## theta-Al2Cu, neutral Al vacancy defect, 24-atom cell
r2SCAN meta-GGA results
average outward displacement of the defect's nearest neighbors: -0.022 angstrom
maximum change in position of a host atom: 0.131 angstrom

## In2Ga3AlAs6 [Pmm2], Sn-on-As substitution (site 4 of 4), 1 in 12
GGA-PBEsol results
calculated HOMO-LUMO energy gap ΔEHL: 0.000 eV